{"compound": "H interstitial in amorphous In-Ga-Mg-O (In:Ga:Mg = 1:1:1)", "method": "hybrid DFT (HSE06)", "remark": "a learned potential made the glass; not checked against measurements; some of its traps are shallow in r2SCAN, and may ionise in a larger cell", "standard deviation over sites of the energy as a hydroxyl beside two trapped electrons less that as a hydride (charge -1) [eV]": 0.40}
{"compound": "H interstitial in amorphous In-Ga-Sn-O (In:Ga:Sn = 1:1:1)", "method": "DFT (r2SCAN)", "remark": "a learned potential made the glass; not checked against measurements; some of its traps are shallow in r2SCAN, and may ionise in a larger cell", "standard deviation over sites of the energy as a hydroxyl beside two trapped electrons less that as a hydride (charge -1) [eV]": 0.20}
{"compound": "H_i in a-In-Si-O (In:Si = 5:1)", "method": "DFT (r2SCAN)", "remark": "a learned potential made the glass; not checked against measurements; some of its traps are shallow in r2SCAN, and may ionise in a larger cell", "standard deviation over sites of the energy as a hydroxyl beside two trapped electrons less that as a hydride (charge -1) [eV]": 0.40}